Computed values

formula & system & theory & remark & result \\
\hline
monoclinic (P21/c) Hf0.5Zr0.5O2 with Ge on 6.25% of the cation sites & clamped to the polar phase's (111) plane at +3% biaxial strain, in its own lowest orientation, one quasi-random Hf15Zr15Ge2O64 cell & r2SCAN+rVV10 & - & effective coordination number of Ge 5.7; mean bond length of Ge 1.938 Å; effective coordination number of Hf 6.6; mean bond length of Hf 2.128 Å; effective coordination number of Zr 6.5; mean bond length of Zr 2.135 Å \\
tetragonal (P42/nmc) ZrO2 doped with 6.25 at.% Ge (cation basis) & in-plane cell vectors of the polar phase's (001) plane scaled by +1% biaxial strain, own orientation of lowest energy, one special quasi-random Zr30Ge2O64 cell & r2SCAN+rVV10 & the tetragonal cell is distorted, and is tetragonal only on average & effective coordination number of Ge 4.0; mean bond length of Ge 1.787 Å; effective coordination number of Zr 6.2; mean bond length of Zr 2.134 Å; effective coordination number of O 2.9; mean bond length of O 2.098 Å \\
Ge-substituted Pbca Hf0.5Zr0.5O2 (antipolar orthorhombic), Ge/(all cations) = 3.12% & relaxed lattice parameters and positions (zero stress), one Zr16Hf15GeO64 SQS, no configurational averaging & r2SCAN+rVV10 & - & effective coordination number of Ge 5.8; mean bond length of Ge 1.955 Å; effective coordination number of Hf 6.8; mean bond length of Hf 2.134 Å; effective coordination number of Zr 6.8; mean bond length of Zr 2.146 Å \\